Computed values

## aqueous [WO₂(C₂H₃O₂)(OH)₂(H₂O)]⁻ ion, distorted octahedral, singlet, ligand bound by 1 carboxyl O; ligand, in any protonation state: acetate
B3LYP-D4/C-PCM with no outer waters results
W–O(carboxyl) distance: 2.221 Å
W–oxo bond length: 1.745 Å
shortest distance from W to a coordinated hydroxide oxygen: 1.953 Å
maximum W–OH bond distance: 1.960 Å
W–OH₂ distance: 2.355 Å